[r2SCAN] W at the Σ9 (221)[1-10] symmetric tilt grain boundary in fcc Rh, substituting on the most compressed Rh site, one solute atom per 0.87 nm² (remark: this method missed its lab check): segregation energy from a substitutional site in bulk Rh (negative if bound) = 0.07 eV